At the r2SCAN + T-matrix and Boltzmann transport level, a substitutional gallium impurity at the carbon site (Ga_C) in 3C-SiC (F-43m) (charge -1, defect conc. 1E20 cm-3, w/o free-carrier scattering) (remark: this method missed its lab check on dopants that give free carriers; the defect's scattering is probably a little low; may not be converged in the phonon mesh) shows a lattice thermal conductivity κ_L at room temperature including only the force-constant perturbation of the defect of 304 W/m-K.
According to HSE06 (partly with r2SCAN force constants) + T-matrix and Boltzmann transport, a vacancy on O's site in ZnInGaO4 (R3m) (ordered model, (3 Ga + 1 Zn)-coordinated O site, charge +2, no free-carrier scattering, 1e20 defects/cm³) (remark: the same calculation in r2SCAN missed its lab check on dopants that give free carriers; the defect's scattering is probably a little low; the change in the bonds probably reaches beyond the atoms calculated; the real, disordered material conducts heat much less well; a lower structure may have been missed; this charge state may not be the stable one) has a κ_L (⊥ c, 300 K) of 22.0 W/m-K and a lattice thermal conductivity along the c axis at room temperature of 17.3 W/m-K.